Computed values

Within r2SCAN, the V_Ti (q = 0) defect (next to 3 Cu, 6 Ga and 4 Ti) in Ti₃CuGa₃ (C2/m, #12) (42-atom supercell) is found to have an average nearest-neighbor outward relaxation at the defect site of -0.010 angstrom and a maximum atomic displacement in the host lattice of 0.280 angstrom. Within r2SCAN, the V_Si (q = 0) defect in CaAl₂Si₂ (P6₃/mmc, #194) (30-atom supercell) is found to have an average nearest-neighbor outward relaxation at the defect site of -0.082 angstrom and a maximum atomic displacement in the host lattice of 0.149 angstrom. The V_Sn (q = 0) defect in Zr₄SnPN₂ (P-6m2, #187) (32-atom supercell) was studied in r2SCAN, where its average nearest-neighbor outward relaxation at the defect site equals -0.012 angstrom and its maximum atomic displacement in the host lattice equals 0.064 angstrom. Within r2SCAN, a neutral N vacancy (site 1 of 7) in Y2Sc4InN7 (Imm2) (28-atom cell) is found to have an average nearest-neighbor outward relaxation at the defect site of 0.051 angstrom and a maximum atomic displacement in the host lattice of 0.091 angstrom. Within PBEsol, the V_Sn (q = 0) defect (site 1 of 2) in Pb₄Sn₃Te₇ (P-1, #2) (28-atom supercell) is found to have an average nearest-neighbor outward relaxation at the defect site of 0.017 angstrom and a maximum atomic displacement in the host lattice of 0.148 angstrom. The V_Ta (q = 0) defect in SrTa₃O₆ (R3m, #160) (50-atom supercell) was studied in r2SCAN, where its average nearest-neighbor outward relaxation at the defect site equals 0.266 angstrom and its maximum atomic displacement in the host lattice equals 0.490 angstrom. A neutral Ag vacancy in AgCu2Al (P4mm) (32-atom cell) was studied in r2SCAN, where its average nearest-neighbor outward relaxation at the defect site equals -0.044 angstrom and its maximum atomic displacement in the host lattice equals 0.095 angstrom. Within r2SCAN, the V_Zr (q = 0) defect in ZrTa₃Al₂C₂ (P3m1, #156) (32-atom supercell) is found to have an average nearest-neighbor outward relaxation at the defect site of 0.052 angstrom and a maximum atomic displacement in the host lattice of 0.064 angstrom. Within r2SCAN, a neutral Cu vacancy in AgCu6 (R-3) (28-atom cell) is found to have an average nearest-neighbor outward relaxation at the defect site of -0.014 angstrom and a maximum atomic displacement in the host lattice of 0.157 angstrom. Within r2SCAN, the V_Zn (q = 0) defect (site 4 of 8) in Zn₈S₃Se₃Te₂ (P3m1, #156) (48-atom supercell) is found to have an average nearest-neighbor outward relaxation at the defect site of 0.055 angstrom and a maximum atomic displacement in the host lattice of 0.168 angstrom. Within r2SCAN, the V_Sc (q = 0) defect (next to 1 Sc, 3 Y and 12 Zn) in YSc₃Zn₈ (P3m1, #156) (36-atom supercell) is found to have an average nearest-neighbor outward relaxation at the defect site of -0.002 angstrom and a maximum atomic displacement in the host lattice of 0.451 angstrom. Within r2SCAN, the V_P (q = 0) defect (site 4 of 6) in ordered Ga₀.₈₇₅Al₀.₁₂₅P (Pm, #6) (32-atom supercell) is found to have an average nearest-neighbor outward relaxation at the defect site of -0.176 angstrom and a maximum atomic displacement in the host lattice of 0.301 angstrom.